Task: estimate the ωB97M-V//ωB97X-D3(BJ) result for the gas-phase dissociation GeMe2(CF3)⁻ → GeMe2⁻ + CF3 (remark: not checked against measurements).
Answer: E$_{diss}$ at 0 K 3.75 eV